First-principles data

crystal & system & functional & remark & result \\
\hline
c-silicon & Re at a substitutional site (Re_Si), charge 0, spin 1/2, about D2d symmetry, nucleus: Si with 4 Si at 2.35 to 2.37 Å, 3.86 Å from the atom with the most spin, mean of 4 alike & DFT-HSE06 & a mean over unlike nuclei or directions & atomic spin population (Voronoi partitioning) 0.006 electrons; net s-electron spin within the atom's projector augmented-wave sphere 0.001 electrons; p-projected spin magnetization within the atom's PAW sphere 0.003 electrons \\
unpassivated, adsorbate-free p(2x2) Si₀.₅Ge₀.₅(100) with buckled surface dimers & reaction SiH2Cl2 → SiH2Cl* + Cl*, supercell area 1.22 nm², p_gas = 10 Pa & transition-state theory on HSE06-D3(BJ)//r2SCAN+rVV10 & r2SCAN+rVV10 missed its lab check on sticking probabilities; a by-product's leaving isn't counted; a lower path may exist; a lower, reacted state exists; one random arrangement of the alloy; the product can fall back, so it assumes a further step that takes 1 s & log10(r_net / s⁻¹) per site at 150 °C, competing reactions neglected 4.3; log10(r_net / s⁻¹) per site at 250 °C, competing reactions neglected 3.8; log10(r_net / s⁻¹) per site at 350 °C, competing reactions neglected 3.1; log10(r_net / s⁻¹) per site at 450 °C, competing reactions neglected 1.5 \\
N-covered Mo(100) at a coverage of 15.2 N atoms/nm², starting from the clean surface & 0.79 nm² surface cell & r2SCAN+rVV10 & a rebuilt layer, which a real surface needn't reach; r2SCAN+rVV10's magnetism here may be an artefact; this method missed its lab check on level shifts & WF 4.00 eV; work function change upon surface modification -0.15 eV \\
amorphous-phase Si₄O₅N₂ & reaction Si-N + HF → Si-F + H-N of one molecule with one Si-N bond, one representative bond, length 1.73 Å, reacting Si center with 2 O and 2 N neighbors, departing N with 3 Si at 131° and 131° relative to the bond & PBE0-D3(BJ) on r2SCAN+rVV10 geometries & a learned potential made the glass; the attacked bond doesn't fully break & calculated supercell band gap at Γ in the product state 5.89 eV \\